Computed values

DFT (PBEsol) predicts that AlBaSi (P-6m2, #187) (remark: without LO-TO splitting) has an ω_max(Γ) of 416 cm⁻¹.